Computed values

crystal	symmetry	case	method	remark	result
Rb2PdCl4F2	C2/m	Co substitutional on Pd, 1 in 4	r2SCAN meta-GGA	-	lattice parameter a 11.79 Å; b 6.785 Å; c-axis lattice parameter 6.926 Å; mean dopant-site bond length (CN = 2) 1.842 Å; per-atom volume change ΔV/V_0 -0.510 %
cubic perovskite BaMoO3	Pm-3m	Cr substitutional on Mo, 1 in 8	r2SCAN meta-GGA	doubtful: the cells may be in different spin or electronic states, so their differences needn't come from the stated change	lattice parameter a 4.038 Å; mean dopant-site bond length (CN = 6) 2.025 Å; per-atom volume change ΔV/V_0 0.026 %
WPt9In2	P4/mmm	neutral Pt-on-In antisite, 24-atom cell	r2SCAN meta-GGA	-	N(E) within ~0.4 eV of E_F 0.643 states/eV per atom
Sc4NS	C2/m	-	PET-OMat-S (machine-learned potential)	-	Hill shear modulus 41.38 GPa; VRH Young's modulus 104.8 GPa; Poisson's ratio ν_H in the Hill approximation 0.266; v_L (polycrystal) 6.202 km s⁻¹; polycrystalline transverse sound velocity 3.501 km s⁻¹; Debye temperature (elastic) 438.2 K
V4Cr3Ir	P4/mmm	Zr substituting for V, 1 in 16	r²SCAN+SOC	doubtful: it includes the strain energy of another functional's geometry	substitution energy 1.3 eV
Cu2Ga2STe3	C2	Hg substituting for Cu, 1 in 8	PBEsol+D3(BJ)	-	calculated energy gap between occupied and unoccupied states 0.000 eV
Sc6In2N	Fm-3m	neutral Kr interstitial defect, 36-atom cell, from the pure elements	PET-OMAD-S (machine-learned potential)	-	formation energy 5.8 eV
HfPdSi	Pnma	Sc substitutional on Hf, 1 in 8	PET-OMat-S+D3(BJ) (machine-learned potential)	-	substitution energy -0.2 eV
MoN	P3m1	Zr substituting for Mo, 1 in 18	HSE03	-	N(E) within ~0.4 eV of E_F 0.460 states/eV per atom
ScAlO3	P21/m	-	MACE-MPA-0 (machine-learned potential)	without LO-TO splitting	maximum zone-center phonon frequency (no LO-TO splitting) 743 cm^-1
CsHg2GaSe4	-	(001) film, about 9 Å thick (on the ordered crystal's own axes), with Zn for the outermost Hg	DFT (PBEsol)	-	nearest-neighbor distance averaged over all atoms 2.530 Å; height difference Δz between the highest and lowest atoms 7.285 Å; distance from a substituted site to the nearest host atom in the film 2.270 Å
Ag3AsO4	P-1	neutral As self-interstitial, 32-atom cell	DFT-LDA	-	calculated energy gap between occupied and unoccupied states 0.000 eV
face-centered cubic Au	-	-	HSE06 hybrid DFT	doubtful	N(E) within ~0.4 eV of E_F 0.309 states/eV per atom
Au3Ag5In4	P3m1	neutral Ag vacancy (next to 12 Ag), 48-atom cell, from the pure elements	r²SCAN+SOC	doubtful: it includes the strain energy of another functional's geometry	formation energy 1.0 eV
Sn4Se3SC4N4F4	Pm	-	B3LYP	-	calculated VBM–CBM gap 3.7 eV
In5AlP5As	Cm	neutral Al-on-In antisite (site 5 of 5), 36-atom cell, from the pure elements	HSE06 hybrid DFT	-	formation energy -0.6 eV
Li2NiCuO4	P2/m	Ag substitutional on Ni, 1 in 4	r2SCAN meta-GGA	-	lattice parameter a 5.014 Å; b 2.787 Å; c-axis lattice parameter 5.081 Å; mean dopant-site bond length (CN = 6) 2.067 Å; per-atom volume change ΔV/V_0 3.191 %
Cu2GaAsSe4	I-42m	(100) surface, 5.7 Å film	HSE06 hybrid DFT	-	E_vac − E_CBM 5.8 eV
Ti2CrTa3C6	P-1	-	DFT (PBEsol)	-	lattice parameter a 3.092 Å; b 5.284 Å; c-axis lattice parameter 8.083 Å
MgAg3	-	(0001)-oriented film, about 7 Å thick	HISS	-	calculated VBM–CBM gap 0.0 eV
BiAsSe (110)	Pnma	8.7 Å film	r2SCAN meta-GGA	-	nearest-neighbor distance averaged over all atoms 2.618 Å; extent of the slab's atomic coordinates along the surface normal 8.473 Å; shortest nearest-neighbor distance 2.404 Å
In2GaAs2Sb (10-10)	P-3m1	13.6 Å film	PET-OMat-S (machine-learned potential)	-	γ_surf 0.4 J m⁻²
ordered Rb1.5Na0.5WO4	P-3m1	Ta substitutional on W, 1 in 6	HSE06 hybrid DFT	-	calculated max. energy gap near E_F 5.046 eV; calculated energy gap between occupied and unoccupied states 1.123 eV; net spin magnetic moment per cell 1 μB; largest local magnetic moment (spin contribution) 0.546 μB
BaZnP	-	(010) film, about 12 Å thick (on the ordered crystal's own axes), with Hg for the outermost Zn	DFT (PBEsol)	-	calculated VBM–CBM gap 0.3 eV